We ran PBE0-D3(BJ)/SMD//B3LYP-D4 on the aqueous Ge–O bond-breaking reaction between H2O and Ge(OH)F₂-OSiH₃ (a molecular model of the oxide of SiGe) (microsolvated by 3 additional waters, in pure water, associative channel) (remark: this method missed its lab check) and found that its relative free energy ΔG of the Ge–O bond-breaking transition state TS5 at 25 °C (separated reactants taken as zero) is 19.8 kJ/mol and its Gibbs free energy change from the separated reactants to the product complex at 25 °C is -1.8 kJ/mol. When an In atom (bonded to 5 O; 2.57 Å from the defect) at an O vacancy holding two H (charge 0; as two H on metals; the missing O was bonded to 3 In; nearest metals In at 1.8 Å, In at 2.2 Å, In at 2.3 Å, In at 3.1 Å and In at 3.3 Å) in amorphous indium zinc oxide with an atomic In:Zn ratio of 5:1 is calculated with HSE06 on r²SCAN geometries (remark: such values missed their lab check, which had only other elements; a learned potential made the glass; includes a lasting rearrangement of the glass), the nuclear quadrupole interaction constant C_Q(¹¹⁵In) is -158 MHz.